First-principles data

When Sc3RuBr4 (Pnma) is calculated with r2SCAN+rVV10, the formation energy is -1.5 eV atom⁻¹.